{"formula": "Mo3Ta", "sg": "Immm", "case": "+1% uniaxial strain along [001]", "xc": "EAM (force field)", "mean atomic volume [Å3/atom]": 16.2}
{"formula": "B20 CoGe", "sg": "P213", "case": "+0.75% biaxial strain in the (111) plane", "xc": "optPBE-vdW", "E_strain [meV/atom]": 1.105, "average in-plane stress (σxx + σyy)/2 (tensile > 0) [GPa]": 1.946}
{"formula": "SnPt6Cr", "sg": "P4/mmm", "case": "on the lattice of CrRh6Sn", "xc": "r²SCAN", "density of states N(E) averaged over approximately EF ± 0.2 eV [states/eV per atom]": 0.905, "spin polarization near EF [%]": 48.62, "largest on-site spin moment [μ_B]": 2.918}
{"formula": "Gd4Rb3CsO8", "sg": "R-3m", "xc": "HSE12", "computed electronic band gap [eV]": 4.70}
{"formula": "LiCd2InSe4", "sg": "I-42m", "case": "-3% biaxial strain in the (001) plane", "xc": "vdW-DF", "electron effective mass [mₑ]": 0.14}
{"formula": "CuAuLi8", "sg": "I41/a", "xc": "r²SCAN", "density of states N(E) averaged over approximately EF ± 0.4 eV [states/eV per atom]": 0.342}
{"formula": "MoHf2Se4Te2", "sg": "P-6m2", "xc": "vdW-DF-cx", "remark": "doubtful: it includes the strain energy of another functional's geometry", "formation energy [eV per atom]": -0.87}
{"formula": "magnesium pyroarsenate", "sg": "C2/m", "case": "on the lattice of Mg2Ta2O7", "xc": "HSE06+BSE", "median photon energy hν for optical transitions [eV]": 9.001}
{"formula": "BeMgSi2P4", "sg": "I-4", "xc": "PBEsol", "computed smallest valence-to-conduction band gap at the same k-point [eV]": 1.150}
{"formula": "CsO2Cl", "sg": "Cmcm", "xc": "PET-OMat-S (machine-learned potential)", "mean atomic volume [Å3/atom]": 24.9}
{"formula": "hcp platinum", "sg": "P6_3/mmc", "xc": "HSE06", "remark": "doubtful: differences from other cells or methods may come from unequal k-meshes, smearings or other settings", "energy relative to fcc [meV/atom]": 31.98}
{"formula": "CuKF6", "sg": "R-3", "xc": "PBEsol+DMFT", "largest persistent d-electron local moment in the paramagnet [μ_B]": 0.000, "max. d-shell μ_inst [μ_B]": 1.107}